Computed values

With DFT-HSE06, we obtain for YBi5Sc2O12 [P1] (remark: doubtful: it includes the strain energy of another functional's geometry) an energy of mixing ΔE_mix (reference states: Y3ScO6 and Bi3ScO6, both in space group R-3) of 11.35 meV atom⁻¹.